amorphous Si32Ge21Ag10Se37 by DFT-r2SCAN (remark: a learned potential made the glass) -> zero-frequency dielectric constant 18.0
a-Ta0.35La0.34Hf0.31O2 by DFT-r2SCAN (remark: a learned potential made the glass) -> zero-frequency dielectric constant 20.1